We ran PBEsol on WTi2Pt in P4/mmm and found that its enthalpy of formation is -0.54 eV/atom.